Simulation summary

- TaNbC2 [R-3m]: r²SCAN density ρ 11.06 g/cc, energy relative to competing phases 18 meV per atom, cohesive energy Ec 8.05 eV atom⁻¹, total DOS at the Fermi energy 0.33 per eV per atom